First-principles data

We ran optB88-vdW on IrAlO4 [#109] (+2% axial strain along [110] at fixed cross-section) and found that its density of states within about 0.4 eV of the Fermi level is 0.342 states/eV per atom. We ran PBEsol+SOC on UNiGa5 [P4/mmm] (remark: not the ground state; doubtful) and found that its density of states within about 0.2 eV of the Fermi level is 1.108 states/eV per atom, its largest spin moment on one atom is 0.438 μB and its largest orbital moment on one atom, in size is 0.464 μB. When Co4Al3Ga [P4/mmm] (at 10 GPa) is calculated with PBEsol, the volume is 10.8 Å³/atom. When Sn3Ge2Pb7 [#156] is calculated with LDA, the calculated band gap is 0.00 eV.